First-principles data

- amorphous SiO2 surface bearing 4.1 OH groups per nm², reaction O-H* + MoCl5 → O-MoCl4* + HCl at a full inhibitor layer of phenylphosphonic acid (bound by PhPO3H2 + OH* → PC6H6O3* + H2O; 3.4 per nm²), less one molecule per cell,, surface cell area 1.45 nm², p = 10 Pa: transition-state theory on HSE06-D3(BJ)//r²SCAN+rVV10 (remark: not checked against measurements; from a constrained structure, not a true saddle; one patch of a glass that a learned potential made; the slab has a lower form; with estimated vibrations) log10 of the net rate per site in s⁻¹ at 250 °C, ignoring competing reactions -9.9, log10 of the net rate per site in s⁻¹ at 400 °C, ignoring competing reactions -4.9, log10 of the net rate per site in s⁻¹ at 550 °C, ignoring competing reactions -3.3
- a-Si3N4 with 4.3 NH2/nm² and 4.3 NH/nm², reaction N-H* + Ru(EtCp)2 → N-Ru(EtCp)* + EtCpH (Ru(EtCp)2 = bis(ethylcyclopentadienyl)ruthenium) at a full inhibitor layer of benzotriazole (bound by benzotriazole + NH2* → C6H4N3* + NH3; 3.4 per nm²), less one molecule per cell,, surface cell area 1.16 nm², p = 10 Pa: transition-state theory on HSE06-D3(BJ)//r²SCAN+rVV10 (remark: not checked against measurements; its edge-sharing tetrahedra may be unusually reactive; one patch of a glass that a learned potential made; the slab has a lower form; with estimated vibrations) log10 of the net rate per site in s⁻¹ at 150 °C, ignoring competing reactions -25.3, log10 of the net rate per site in s⁻¹ at 250 °C, ignoring competing reactions -20.7, log10 of the net rate per site in s⁻¹ at 350 °C, ignoring competing reactions -17.6